| Formula | Symmetry | Case | Method | Static dielectric constant κ |
|---|---|---|---|---|
| tetragonal Cs$_{2}$PdH$_{4}$ | P4$_{2}$/mnm | under uniaxial strain of +3.6% in the [001] direction | r2SCAN | 5.8 |